Computed values

Calculations on Pb₂SeS [R3̄m] with r2SCAN+rVV10 yield a net magnetization of 0.00 μ_B/atom.